Calculated properties

Q: What does r2SCAN give for hexagonal TmMn6Sn6 [No. 191]?
A: The minimum manganese–tin bond distance d_min is 2.76 Å and the minimum thulium–tin bond distance d_min is 3.06 Å.